{"formula": "MoCl2 adsorbate on the silicon-terminated (110) face of Mo3Si already covered by 17.7 additional silicon atoms per square nanometer", "case": "periodic surface cell of 1.35 square nanometres", "xc": "RPBE//rev-vdW-DF2", "remark": "the same calculation in rev-vdW-DF2 missed its lab check on clean surfaces; the surface itself rearranges; an adsorbed state may be short-lived; the search may have missed a lower arrangement of the layer", "formation energy (against Mo(s), HCl(g) and H2(g)) [eV]": -1.33, "change in adsorption energy from the clean surface (positive if weaker) [eV]": -0.05}
{"formula": "AlH(EtCp) adsorbed on Al/Ru-terminated RuAl(110)", "xc": "r2SCAN+rVV10//rev-vdW-DF2", "remark": "the same calculation in rev-vdW-DF2 missed its lab check; an adsorbate's ring lies on the surface, and has nearly left its metal; some starts fell apart, so it may be short-lived; the slab's lower magnetic state isn't used", "formation energy (against Al(s), CH4(g) and H2(g)) [eV]": 4.66}
{"formula": "H adatom on Si-terminated TaSi2(10-12) at an Si precoverage of 11.8 nm⁻²", "case": "periodic surface cell of 1.53 square nanometres", "xc": "rev-vdW-DF2", "remark": "this method missed its lab check on clean surfaces", "formation energy (against H2(g)) [eV]": -0.59, "change in adsorption energy from the clean surface (positive if weaker) [eV]": -0.23}
{"formula": "interstitial H in amorphous In-W-Zn oxide (In:W:Zn = 3:1:2)", "case": "mean over sites, Fermi level at the conduction band minimum, against ½H2", "xc": "HSE06 hybrid DFT", "remark": "a learned potential made the glass; not checked against measurements; single trapped electrons weren't searched, and may be lower in hybrids", "formation energy (charge +1) [eV]": -0.37, "formation energy (charge -1) [eV]": -0.32, "formation energy (charge -1, counting only the hydride at -1) [eV]": 0.31}
{"formula": "RuO(CH2CHCHCH2) on O/Ru(10-15) at an O precoverage of 8.9 atoms/nm²", "case": "periodic surface cell of 1.35 square nanometres", "xc": "RPBE//rev-vdW-DF2", "remark": "the same calculation in rev-vdW-DF2 missed its lab check on clean surfaces; the layer rearranges into a higher form than its reference, and a lower one may exist; the search may have missed a lower arrangement of the layer", "formation energy (against Ru(s), CH4(g), H2O(g) and H2(g)) [eV]": 6.26}
{"formula": "interstitial H at the interface between SiO2 and Si0.5Ge0.5(001) strained to the Si lattice", "case": "8.6 Å into the Si0.5Ge0.5 from interface 1, bonded to 1 Ge + 1 Si at charge +1, bonded to 1 Si at charge -1, Fermi level at the VBM of Si0.5Ge0.5, against H2 molecules", "xc": "HISS", "remark": "one site in one model; includes a wider rearrangement of the stack; not checked against measurements", "formation energy (charge +1) [eV]": 1.18, "formation energy (charge 0) [eV]": 1.96}
{"formula": "OH adsorbed on Mo(110) precovered with 1.1 PhMe per nm²", "case": "periodic surface cell of 1.75 square nanometres", "xc": "rev-vdW-DF2", "remark": "this method missed its lab check on clean surfaces", "formation energy (against H2O(g) and H2(g)) [eV]": -1.36}
{"formula": "atomic Ir adsorbed on Al/Ir-terminated IrAl(110) precovered with 6.8 Al(CH3) per nm²", "case": "periodic surface cell of 1.02 square nanometres", "xc": "RPBE//rev-vdW-DF2", "remark": "the same calculation in rev-vdW-DF2 missed its lab check on clean surfaces; the layer rearranges into a higher form than its reference, and a lower one may exist", "formation energy (against Ir(s)) [eV]": -0.22, "change in adsorption energy from the clean surface (positive if weaker) [eV]": -1.75}